DFT results

- (CH3)2NNH2 on (111)-oriented iridium with a preadsorbed MeCp density of 1.9 × 10¹⁴ cm⁻², 1.61 nm² cell: RPBE//rev-vdW-DF2 (remark: the same calculation in rev-vdW-DF2 missed its lab check on clean surfaces) adsorption energy ΔE$_{ads}$ (exothermic negative) 0.01 eV
- SiH2(NEt2)2 adsorbed on fluorinated β-Ga2O3(010), with 2.9 terminal F and 8.7 bridging F per nm², undissociated, 0.49 molecules/nm²: r2SCAN+rVV10 (remark: not checked against measurements; the surface is metastable, as it has a lower form) adsorbate binding energy E$_b$ (more negative = stronger binding) -2.37 eV
- EtOH adsorbed on a free monolayer of MoSe2, undissociated, 0.66 molecules/nm²: rev-vdW-DF2//r2SCAN+rVV10 (remark: not checked against measurements) adsorbate binding energy E$_b$ (more negative = stronger binding) -0.26 eV
- cyclo[CH2CH2CH2CH2CH2] adsorbed on Si/Ti-terminated Ti5Si3(0001): rev-vdW-DF2 (remark: this method missed its lab check; the program warned about an electronic state) adsorption energy ΔE$_{ads}$ (exothermic negative) -0.64 eV, E$_{form}$ using CH$_4$ gas and H$_2$ gas as references 2.82 eV
- NF3 adsorbed on chlorinated monoclinic HfO2(-111), with 2.3 terminal Cl and 6.9 bridging Cl per nm², coverage 0.76 per nm², intact: rev-vdW-DF2//r2SCAN+rVV10 (remark: not checked against measurements) adsorbate binding energy E$_b$ (more negative = stronger binding) -0.16 eV
- MoO$_2$I$_2$ on I/Mo(321) at an I precoverage of 5.4 atoms/nm², surface cell area 1.11 nm²: rev-vdW-DF2 (remark: this method missed its lab check on clean surfaces; the layer rearranges into a higher form than its reference, and a lower one may exist) adsorption energy ΔE$_{ads}$ (exothermic negative) -4.10 eV
- (η⁵-C5H5)Co(CO)2 on bare Pt(111), undissociated, 0.94 molecules/nm²: rev-vdW-DF2 (remark: the same calculation in r2SCAN+rVV10 missed its lab check) adsorbate binding energy E$_b$ (more negative = stronger binding) -2.72 eV
- SiMe3(NMe2) adsorbed on amorphous Si3N4 with 4.3 F and 4.3 NH per nm², undissociated, 0.86 molecules/nm²: HSE06-D3//r2SCAN+rVV10 (remark: not checked against measurements; one small patch, and a learned potential made the glass; the surface is metastable, as it has a lower form) adsorbate binding energy E$_b$ (more negative = stronger binding) -0.85 eV
- SiH(CH$_3$)$_3$ on O/Ru(0001) at an O precoverage of 9.8 atoms/nm², surface cell area 1.02 nm²: RPBE//rev-vdW-DF2 (remark: the same calculation in rev-vdW-DF2 missed its lab check on clean surfaces) adsorption energy ΔE$_{ads}$ (exothermic negative) -0.27 eV
- Cl adatom on O-precovered, Si-terminated Mo$_3$Si(110) (5.9 O/nm²), surface cell area 1.35 nm²: rev-vdW-DF2 (remark: this method missed its lab check on clean surfaces) adsorption energy ΔE$_{ads}$ (exothermic negative) -3.39 eV, ΔΔE_ads vs. clean surface (positive = weaker binding) -0.04 eV
- Co(tmeda)Cl2 adsorbed on Si-terminated CoSi2(111) precovered with 6.1 Co per nm², 1.49 nm² cell, tmeda: tetramethylethylenediamine: optB88-vdW//rev-vdW-DF2 (remark: the same calculation in rev-vdW-DF2 missed its lab check on clean surfaces; an adsorbed state may be short-lived) adsorption energy ΔE$_{ads}$ (exothermic negative) -2.63 eV
- Cl* on Si-terminated NiSi$_2$(111) pre-covered with 10.4 Si nm⁻², surface cell area 1.15 nm²: optB88-vdW//rev-vdW-DF2 (remark: the same calculation in rev-vdW-DF2 missed its lab check on clean surfaces) adsorption energy ΔE$_{ads}$ (exothermic negative) -3.73 eV, ΔΔE_ads vs. clean surface (positive = weaker binding) -0.17 eV
- ZrCl4 adsorbed on GaAs(100)-(2×2), ending in As-S pairs, coverage 0.78 per nm², intact: RPBE-D3//r2SCAN+rVV10 (remark: not checked against measurements) adsorbate binding energy E$_b$ (more negative = stronger binding) -0.87 eV
- Cl$_2$ adsorbed on GaN(0001) with OH on 3/4 of the top Ga atoms and H$_2$O on the remaining 1/4, undissociated, 0.95 molecules/nm²: RPBE-D3//r2SCAN+rVV10 (remark: not checked against measurements; the slab has an unscreened polarization field; the surface is metastable, as it has a lower form) adsorbate binding energy E$_b$ (more negative = stronger binding) -0.30 eV
- Ta(NtBu)(NEt2)3 adsorbed on hydroxylated bixbyite In2O3(111), with 3.4 bridging OH per nm², undissociated, 0.56 molecules/nm²: rev-vdW-DF2//r2SCAN+rVV10 (remark: not checked against measurements) adsorbate binding energy E$_b$ (more negative = stronger binding) -1.21 eV
- WCl$_5$ adsorbed on germanium (100)-(2×1) with one OH and one H on every dimer, the OH groups lined up on the same side of the row, undissociated, 0.78 molecules/nm²: HSE06-D3//r2SCAN+rVV10 (remark: not checked against measurements; a bond of the surface opens) adsorbate binding energy E$_b$ (more negative = stronger binding) -2.44 eV
- CoCp2 adsorbed on Si(100)-(2×1), with one NH2 and one H on each dimer, and every NH2 on the same side of the row, undissociated, 0.85 molecules/nm²: HSE06-D3//r2SCAN+rVV10 (remark: not checked against measurements) adsorbate binding energy E$_b$ (more negative = stronger binding) -0.67 eV
- SiH3(NMe2) adsorbed on TiN(111), with a full layer of F in the places of the next N, undissociated, 1.08 molecules/nm²: rev-vdW-DF2 (remark: not checked against measurements; an idealized termination) adsorbate binding energy E$_b$ (more negative = stronger binding) -0.37 eV
- ScI$_3$ adsorbed on the mixed aluminum/scandium-terminated (111) face of Al$_3$Sc already covered with 5.2 iodine atoms per square nanometer, surface cell area 1.16 nm²: RPBE//rev-vdW-DF2 (remark: the same calculation in rev-vdW-DF2 missed its lab check on clean surfaces; an adsorbed state may be short-lived) adsorption energy ΔE$_{ads}$ (exothermic negative) 1.27 eV, ΔΔE_ads vs. clean surface (positive = weaker binding) 3.48 eV
- CH$_2$CCHNH$_2$ adsorbed on Al/Cu-terminated θ-CuAl$_2$ (101) slab: RPBE//rev-vdW-DF2 (remark: the same calculation in rev-vdW-DF2 missed its lab check) adsorption energy ΔE$_{ads}$ (exothermic negative) -1.13 eV, formation energy relative to CH$_4$(g), NH$_3$(g) and H$_2$(g) 4.55 eV
- EtSH adsorbed on AlN(10-10), with one OH on each top Al and one H on each top N, undissociated, 1.08 molecules/nm²: rev-vdW-DF2//r2SCAN+rVV10 (remark: not checked against measurements; the surface is metastable, as it has a lower form) adsorbate binding energy E$_b$ (more negative = stronger binding) -0.43 eV
- Si$_3$H$_8$ adsorbate on Co/Si-terminated CoSi(100) with a preadsorbed Me-amd density of 3.2 nm⁻², 1.56 nm² cell, Me-amd: N,N'-dimethylacetamidinate: RPBE//rev-vdW-DF2 (remark: the same calculation in rev-vdW-DF2 missed its lab check on clean surfaces; it may split as it lands; the layer has a lower arrangement that the search missed) adsorption energy ΔE$_{ads}$ (exothermic negative) 0.98 eV
- Si$_2$Cl$_6$/monolayer WS$_2$, freestanding, undissociated, 0.72 molecules/nm²: HSE06-D3//r2SCAN+rVV10 (remark: not checked against measurements) adsorbate binding energy E$_b$ (more negative = stronger binding) -0.86 eV
- Rh(C$_2$H$_4$)$_2$(acac) adsorbed on Rh(211) precovered with 5.6 CH$_3$ per nm², 1.78 nm² cell, acac: acetylacetonate: rev-vdW-DF2 (remark: this method missed its lab check on clean surfaces) adsorption energy ΔE$_{ads}$ (exothermic negative) -0.94 eV